Calculated properties

crystal; space group; case; method; result
CuAg2Co (11-20); R3m; 6.8 Å thick film; r²SCAN; "average distance from each atom to its closest neighbor 2.516 angstrom; height difference between the highest and lowest nuclei in the film 5.764 angstrom; shortest nearest-neighbor distance 2.249 angstrom"
AlAuHf (11-20); P-6m2; 11.0 Å thick film; LDA+SOC; near-Fermi-level density of states (DOS, window half-width ≈ 0.2 eV) 0.787 states/eV per atom